## diamond cubic silicon, zinc–copper defect pair (Zn_Si–Cu_i), charge 0, spin 1/2, about Cs symmetry, nucleus: Cu with 1 Zn at 2.32 Å and 7 Si at 2.52 to 2.89 Å, part of the defect, 2.53 Å from the atom with the most spin
PBEsol on HSE06 geometries results
remark: transition-metal guests' couplings missed their lab check; the orbital term is left out, and may be large
axial ⁶³Cu hyperfine coupling b (A∥ = a + 2b): -16.9 MHz

## clean Ru(0001) surface, reaction Hf(OiPr)4 → Hf(OiPr)3* + OiPr* (Hf(OiPr)4 = tetraisopropoxohafnium) at a full inhibitor layer of butanethiol (bound by BuSH → C4H9S* + ½ H2; 5.7 per nm²), cell footprint 1.57 nm², gas pressure set to 10 Pa
transition-state theory on r2SCAN+rVV10 results
remark: not checked against measurements; a surface atom is drawn up, over an unknown barrier; from a constrained structure, not a true saddle; its electronic state is in doubt; the final products' energy is unknown; with estimated vibrations
log10 of the net rate per site in s⁻¹, ignoring competing reactions (150 °C): -91.3
log10 of the net rate per site in s⁻¹, ignoring competing reactions (250 °C): -74.9
log10 of the net rate per site in s⁻¹, ignoring competing reactions (350 °C): -63.7